According to PBEsol, rocksalt niobium mononitride has a density of states within about 0.2 eV of the Fermi level of 0.473 states/eV per atom.

According to PET-OMAD-S (machine-learned potential), orthorhombic HfZr2NbN4 in Cmmm has a shear modulus (Hill average) of 141.0 GPa and a Young's modulus (Hill average) of 358.1 GPa.

According to PBE+D3(BJ), ZrTe2 in P-3m1 (remark: without LO-TO splitting) has a top optical phonon of 226 cm-1.

According to SevenNet-l3i5 (machine-learned potential), NiAs-type MnSe in P63/mmc (+3% biaxial strain in the (0001) plane) has a lowest optical phonon at the zone centre (negative if imaginary) of 107.7 cm⁻¹.

At the PET-MAD-S 1.6 (machine-learned potential) level, rhombohedral SrMgSe2 in R-3m (-2.25% (0001) biaxial strain) shows an energy relative to the unstrained cell of 8.800 meV/atom and a mean in-plane stress, positive in tension of -2.569 GPa.

According to PBEsol, In2Ga2PAs2Sb in Pmm2 (+1.6% uniaxial strain along [001]) has an energy relative to the unstrained cell of 1.169 meV/atom and a uniaxial stress, positive in tension of 0.938 GPa.

According to PBE, Sn3HfF10 in Pmmm has an energy of formation of -2.63 eV/atom.

At the LDA level, TlSe-type InGaSe2 in I4/mcm (-0.75% (110) biaxial strain) shows a volume of 23.6 Å³/atom.

At the MS2 level, Na3ScF2Br4 in I4/mmm (remark: doubtful: it includes the strain energy of another functional's geometry) shows an energy of formation of -2.16 eV/atom.

According to PET-MAD-S 1.6 (machine-learned potential), trigonal TiTaNb2N4 in P3m1 has an elastic constant C44 of 201.3 GPa, a Poisson's ratio (Hill average) of 0.169, a longitudinal speed of sound in a polycrystal of 7.688 km/s, a transverse speed of sound in a polycrystal of 4.852 km/s and an elastic Debye temperature of 724.0 K.

According to PBEsol, orthorhombic ZrNiSi4 in Amm2 (P = 4 GPa) has a density of states within about 0.2 eV of the Fermi level of 0.513 states/eV per atom.

According to PBE, Zn6Cu2CO in P4/mmm (on the lattice of Mn6Cu2CO) has a density of states within about 0.2 eV of the Fermi level of 0.255 states/eV per atom.

At the MS2 level, cubic Ca2LiGe in F-43m shows a density of states within about 0.2 eV of the Fermi level of 0.621 states/eV per atom.

At the MACE-MPA-0 (machine-learned potential) level, orthorhombic ZrTi3Si4 in Pmm2 shows a lowest optical phonon at the zone centre (negative if imaginary) of 86.33 cm⁻¹.

According to MEAM (force field), tetragonal Fe2CoNi in P4mm (+4.5% uniaxial strain parallel to [110]) has a volume of 11.8 Å³/atom.

In the lab, MgO (Fm-3m) shows a band gap of 8.0 eV (NaCl type). At the GW (G0W0@PBE) level, magnesia shows a calculated band gap of 6.85 eV.